| Compound | Symmetry | System | Method | E_strain [meV atom⁻¹] | Mean biaxial stress (tension positive) [GPa] |
|---|---|---|---|---|---|
| tetragonal TiSiC₂ | P4̄m2 | -2% equibiaxial strain in (110) | MACE-MPA-0 (machine-learned potential) | 4.929 | -3.517 |
| antifluorite Na₂Se | - | +2% biaxial strain in (110), no Poisson relaxation | PET-OMat-S (machine-learned potential) | 3.994 | 1.077 |